First-principles data

formula	space group	system	functional	remark	result
P at an W site in a-Ru46W28N26	-	unweighted average over sites	r2SCAN	a learned potential made the glass	Bader charge of P 1.05 e; Bader volume of P 9.9 Å³; magnetic moment of P 0 μB; distance from P to its nearest atom 1.71 Å
amorphous InZnO_x (In/Zn = 5/1)	-	O atom (bonded to 2 In and 1 Zn; 1.56 Å from the defect) at interstitial H (charge -1; as a hydroxyl; nearest metals Zn at 2.5 Å, Zn at 2.6 Å, In at 2.7 Å, In at 2.7 Å and In at 2.8 Å)	r2SCAN	not checked against measurements; a learned potential made the glass; it may ionize in a larger cell; metals trap two of the electrons, and in HSE06 such forms are almost never as stable as charge +1; without the cell's charged background, about 0.2 eV higher per unit of positive charge; with the core hole its sign may differ	initial-state O 1s binding-energy shift (relative to its element's mean in the defect-free film) -0.15 eV; initial-state O 1s binding-energy shift (relative to the same atom without the defect) 0.36 eV
N2H4(ad) → 2 NH2(ad) on Rh(111) (CO precoverage: 9.9 nm⁻²)	-	supercell area of 1.01 nm²	rev-vdW-DF2	not checked against measurements	reaction energy (each species adsorbed separately) -0.10 eV
NH-terminated TiN(111) (1 ML of NH on the sites of the next N layer)	-	reacted SF6 (split into F4S (with no bond to the surface) and 2 × F (on Ti)), adsorbed at a surface density of 1.08 × 10¹⁴ per cm²	r2SCAN on r2SCAN+rVV10 geometries	an idealized termination; other products may be lower	work function with the adsorbate 4.29 eV
AlCl2I adspecies on the Al termination of Ni2Al3(10-11)	-	-	optB88-vdW//rev-vdW-DF2	the same calculation in rev-vdW-DF2 missed its lab check	adsorption energy (negative if bound) -2.79 eV; formation energy (against Al(s), HCl(g), HI(g) and H2(g)) -5.96 eV
dissociation step *SiCl2CH3 → *CH3 + *SiCl2 on the (0001) facet of Ti5Si3 terminated by both Si and Ti	-	-	harmonic transition-state theory on r2SCAN+rVV10//rev-vdW-DF2	the same calculation in rev-vdW-DF2 missed its lab check on barriers; run without spin, with rev-vdW-DF2's change with spin added; the program warned about an electronic state	log10 of the forward rate constant in s⁻¹ (200 °C) -6.2; log10 of the forward rate constant in s⁻¹ (300 °C) -2.7; log10 of the forward rate constant in s⁻¹ (400 °C) -0.2; log10 of the backward rate constant in s⁻¹ (300 °C, per site at unit coverages) -6.8
Mo	Im-3m	ordered alloy with Hf substituting for 1 of 16 Mo atoms, Mo15Hf cell in Pm-3m, no net charge	RPBE	-	mean lattice constant a (of the host's cell) 3.194 Å
AlN with dual cation substitution by Ga (8.33%) and Y (8.33%) in the layered-hexagonal (h-BN-type) phase, layers held planar	-	fully relaxed, single Al40Ga4Y4N48 SQS	HSE06 on r2SCAN+rVV10 geometries	not checked against measurements	energy relative to the wurtzite phase 242.8 meV per formula unit
gas-phase ligand-exchange reaction PtH3F3 + AlH3 → PtH4F2 + AlH2F	-	-	ωB97X-D3(BJ)	a species has a lower, rearranged form; a species is a high-lying triplet, not what would really form	Pt-H distance (new bond in the first product) 1.61 Å; Pt-H Mayer bond order (new bond in the first product) 0.74; Hirshfeld charge on the Pt in the first product 0.53 e
substitutional Ag on one Al site 5.7 Å below the Al-terminated NiAl(100) surface	-	-	rev-vdW-DF2	this method missed its lab check on pure metals; the clean slab may be magnetic	substitution energy (Ag taken from solid Ag, Al returned to solid Al) 1.69 eV
amorphous InZnO_x (In/Zn = 2/1)	-	In atom (bonded to 6 O; 3.83 Å from the defect) at interstitial H (charge -1; as a hydroxyl; nearest metals In at 2.4 Å, In at 2.5 Å, Zn at 2.6 Å, In at 2.7 Å and In at 2.8 Å)	r2SCAN	such values missed their lab check, which had only other elements; a learned potential made the glass; it may ionize in a larger cell; metals trap two of the electrons, and in HSE06 such forms are almost never as stable as charge +1; includes a lasting rearrangement of the glass; the sign means little, as η is near 1	quadrupole coupling C_Q of ¹¹⁵In -91 MHz; field-gradient asymmetry η 0.95
diamond-cubic Ge	Fd-3m	Mo on Ge's site, at the measured lattice, charge 0, spin 1, about Td symmetry, nucleus: Ge with 4 Ge at 2.45 Å, 4.03 Å from the atom with the most spin, mean of 12 alike	HSE06	-	net spin on the atom (in its Voronoi cell) 0.010 electrons; net s spin on the atom (in its PAW sphere) 0.003 electrons; net p spin on the atom (in its PAW sphere) 0.005 electrons; net d spin on the atom (in its PAW sphere) -0.001 electrons
AlN	-	yttrium–magnesium defect pair (Y_Al–Mg_Al), charge +1, spin 1, about C1 symmetry, nucleus: Mg with 4 N at 1.96 to 2.11 Å, part of the defect, 2.1 Å from the atom with the most spin	HSE06	the isotropic part lacks core polarization	isotropic ²⁵Mg hyperfine coupling a 3.64 MHz; axial ²⁵Mg hyperfine coupling b (A∥ = a + 2b) -1.33 MHz
monoclinic HfO2	P21/c	C on O's site next to Sn on Hf's site, charge +2, on the O site with 3 Hf at 2.04 to 2.14 Å, atom: Sn with 2 O at 2.02 to 2.13 Å and 1 C at 2.09 Å, part of the defect	HSE06 ΔSCF on r2SCAN geometries	such values missed their lab check, which had only other elements	core-level Sn 3d binding-energy shift (relative to Sn on Hf's site at charge 0) -0.50 eV
rutile TiO2	P42/mnm	hydrogen–aluminum defect pair (H_i–Al_Ti), charge +1, spin 1/2, about C1 symmetry, nucleus: O with 2 Ti at 1.86 to 2.06 Å and 1 Al at 1.90 Å, 2.66 Å from the atom with the most spin	PBEsol on HSE06 geometries	-	isotropic ¹⁷O hyperfine coupling a -4.16 MHz; axial ¹⁷O hyperfine coupling b (A∥ = a + 2b) -6.40 MHz; quadrupole coupling eQVzz/h of ¹⁷O -1.59 MHz; net spin on the atom (in its Voronoi cell) 0.040 electrons
amorphous InZnO_x (In/Zn = 1/1)	-	Zn atom (bonded to 4 O; 3.95 Å from the defect) at an O vacancy with one H 4.2 Å away (charge +1; as H on metal; the missing O was bonded to 3 In and 1 Zn; the metals nearest to the vacant site are In at 2.0 Å, In at 2.3 Å, In at 2.5 Å, Zn at 2.6 Å and Zn at 2.6 Å)	HSE06 on r2SCAN geometries	such values missed their lab check; a learned potential made the glass	quadrupole coupling C_Q of ⁶⁷Zn 33.4 MHz
the transition state of the gas-phase ligand exchange GeH(CH3)3 + Al(CH3)3 → Ge(CH3)4 + AlH(CH3)2	-	singlet path	ωB97X-D3(BJ)	-	Ge-H distance (breaking bond) 1.83 Å; Ge-H Mayer bond order (breaking bond) 0.37; Al-C distance (breaking bond) 2.06 Å; Al-C Mayer bond order (breaking bond) 0.70; Ge-C distance (forming bond) 2.47 Å; Ge-C Mayer bond order (forming bond) 0.39
amorphous InGaZnO4 (cooled at 270 K/ps)	-	In atom (bonded to 5 O; 2.06 Å from the defect) at an O vacancy (charge +2; the missing O was bonded to 1 In and 2 Ga; nearest metals Ga at 2.0 Å, In at 2.1 Å, In at 2.8 Å, Ga at 3.0 Å and Ga at 3.1 Å)	LAK on r2SCAN geometries	such values missed their lab check, which had only other elements; a learned potential made the glass	quadrupole coupling C_Q of ¹¹⁵In 246 MHz
Cu2Al3	P-3m1	interstitial N next to a vacancy of Al, vacancy on the 2d Al site, in a hole beside the vacant site	RPBE + defect scattering theory	not checked against measurements; only metastable, as the same atoms are lower as a pair	residual resistivity in the dilute limit (averaged over directions) 30.1 μΩ cm per at.%
amorphous InGaO_x (In/Ga = 2/1)	-	Ga atom (neighbours O at 1.83, 1.91 and 1.92 Å; H at 1.53 Å; nearest metal Ga at 3.16 Å; 1.53 Å from the defect) at an O vacancy with one H 4.1 Å away (charge -1; as H on metal; the missing O was bonded to 1 In and 2 Ga; the metals nearest to the vacant site are In at 1.6 Å, In at 1.6 Å, In at 2.9 Å, In at 3.2 Å and Ga at 3.5 Å)	LAK on r2SCAN geometries	such values missed their lab check; a learned potential made the glass; metals trap two of the electrons, and in HSE06 such forms are almost never as stable as charge +1	quadrupole coupling C_Q of ⁷¹Ga -34.7 MHz; field-gradient asymmetry η 0.24
wurtzite ZnO with Ca on 41.7% of the cation sites	-	stress-free, one quasi-random Zn28Ca20O48 cell, uniform polarization reversal through the layered hexagonal structure	r2SCAN+rVV10	this method missed its lab check; real films switch at far lower fields	intrinsic coercive field from the path's steepest slope (forward) 4.5 MV/cm; intrinsic coercive field from the path's steepest slope (backward) 7.9 MV/cm
m-ZrO2	-	silicon–magnesium defect pair (Si_Zr–Mg_Zr), charge -1, spin 1/2, about C1 symmetry, nucleus: Zr with 7 O at 2.09 to 2.19 Å, 2.09 Å from the atom with the most spin	DD-PBE0 on HSE06 geometries	this charge is never the stable one; the isotropic part is numerically unsure by about 3 MHz; the isotropic part lacks core polarization	isotropic ⁹¹Zr hyperfine coupling a 12.2 MHz
reaction SiH2I2* → SiH2I* + I* on Ni-terminated δ-Ni2Si(100) (axes b < a < c) precovered with 5.7 I per nm²	-	supercell area of 1.05 nm²	RPBE//rev-vdW-DF2	an adsorbed state may be short-lived; a lower path, on which other bonds change too, may exist	reverse activation barrier from the separately adsorbed products 0.65 eV
non-defective Si–O bond near the interface of amorphous SiO2 on the β-Ga2O3(-201) surface	-	1.7 Å into the amorphous SiO2 from interface 1, total charge 0, reaction: Si-O + HF → Si-F + H-O	RPBE	one path at one site in one model; the bonds that change differ from those named; an end point may not be fully relaxed; the top is that of the reactants' approach, before the bond breaks; the reactants have a lower arrangement; not checked against measurements	forward barrier 0.84 eV